Calculated properties

Within r2SCAN, with independent particles, Co₅Pt₂ [C2/m] is found to have a film extinction coefficient at 193 nm of 1.76, a n_film(193 nm) of 1.20 and a layer thickness d (OD = 3, λ = 193 nm) of 63 nm.
MgIn₄ON₄ [Cmc2₁] was studied in r2SCAN+rVV10 with the gap of HSE06, with independent particles, where its film extinction coefficient at 193 nm equals 1.18 and its n_film(193 nm) equals 2.19.
Within r2SCAN, with independent particles, Sc₂TaCo₃ [Cmmm] is found to have a film extinction coefficient at 193 nm of 2.39, a n_film(193 nm) of 1.22 and a layer thickness d (OD = 3, λ = 193 nm) of 46 nm.
Within r2SCAN+U with the gap of HSE06, with independent particles, Cu₂ZnTi₂Ta₂O₁₂ [P222] is found to have a film extinction coefficient at 193 nm of 1.13 and a n_film(193 nm) of 2.24.
Within r2SCAN with the gap of HSE06, with independent particles, CsTi₂SbO₆ [P2₁/m] is found to have a film extinction coefficient at 193 nm of 1.01 and a n_film(193 nm) of 2.07.
Within r2SCAN with the gap of HSE06, with independent particles, Sc₂O₂S [P3̄m1] is found to have a film extinction coefficient at 193 nm of 1.43 and a n_film(193 nm) of 2.98.
Within r2SCAN with the gap of HSE06, with independent particles, MoSi₂N₄ [P6₃/mmc] is found to have a film extinction coefficient at 193 nm of 1.30 and a n_film(193 nm) of 2.94.
Cu₃Ti₂Nb₂O₁₂ [Pn3̄] was studied in r2SCAN+U with the gap of HSE06, with independent particles, where its film extinction coefficient at 193 nm equals 1.69 and its n_film(193 nm) equals 1.99.